Computed values

Crystal  System  Functional  Remark  Al IAO charge (ground state) [e]
pseudomorphic Al0.25Ga0.75N on GaN(0001)  Al atom (bonded to 3 N at 1.85 to 1.86 Å; 2.0 Å from the defect's centre; 6.1 Å into the Al0.25Ga0.75N from the interface at the N face (000-1) of GaN) at an N vacancy (charge +1; 6.1 Å into the Al0.25Ga0.75N from the interface at the Ga face (0001) of GaN) in a stack  HSE06  one small model of the interface; the alloy is an ordered stand-in  0.99
amorphous InGaZnO4 with an amorphous Al2O3 overlayer  Al atom (bonded to 5 O at 1.79 to 2.04 Å; 1.9 Å from the defect's centre; 5.0 Å into the amorphous Al2O3 from the interface) at an O vacancy (charge 0; 4.3 Å into the amorphous Al2O3 from the interface) in a stack  HSE06  one small model of the interface  1.15